DFT results

Crystal & Space group & Functional & ρ_calc [g/cm^3] & Energy relative to the most stable decomposition products [meV per atom] & Atomization energy per atom [eV/atom] \\
\hline
LiMg₆Ga₂AlTe₉ & P2/c & r2SCAN+rVV10 & 4.05 & 15 & 3.21 \\